Crystal & System & Theory & Largest carbon–chromium–oxygen bond angle [degrees] \\
\hline
gaseous Cr(CO)5(OH2) & name: aquapentacarbonylchromium & ωB97X-D3(BJ) & 178 \\